DFT results

Ac1 Na1 Se2 Sr2 Te2 in P2/m / optB86b-vdW / calculated minimum direct band gap: 1.362 eV
carbon diselenide in Cmce, at 4.5 GPa / PBEsol+D3(BJ) / lowest zone-center optical phonon frequency (negative if imaginary): 68.14 cm-1
B2 In1 Lu1 O6 in R-3 / r2SCAN / enthalpy of formation: -2.83 eV per atom
Ti6In2O in P4/mmm / MACE-MPA-0 (machine-learned potential) / bulk modulus B: 125 GPa
C3 Mo2 N1 Ti2 in Cmmm / PBEsol / calculated bandgap energy: 0.00 eV
VMnIn2 in F-43m / MACE-MPA-0 (machine-learned potential) / lowest zone-center optical phonon frequency (negative if imaginary): 78.00 cm-1
Ag1 C2 Cs1 in P4/mmm / QSGW / calculated minimum direct band gap: 5.335 eV
tetragonal barium peroxide, +0.75% uniaxial strain parallel to [110] / r2SCAN / lowest zone-center optical phonon frequency (negative if imaginary): 156.8 cm-1
rock-salt cadmium sulfide in Fm-3m / PBEsol (remark: doubtful: the gap is so narrow that the bands may be crossed or inverted) / calculated minimum direct band gap: 1.797 eV; vs expt.: CdS (wurtzite, P63mc): band gap = 2.53 eV (300 K)
Ge2 Hf1 O8 Ti1 in Cm / r2SCAN (remark: without LO-TO splitting) / ω<sub>max</sub>(Γ): 839 cm-1
silicon disulfide in Fdd2 / PBEsol / enthalpy of formation: -0.68 eV per atom; vs expt.: SiS2 (Ibam): formation enthalpy = -250.6 kJ/mol, or -0.8658 eV/atom (298 K)
Bi1 I2 Lu1 O2 in P4mm / optB88-vdW / m<sub>e</sub>*: 0.24 m_e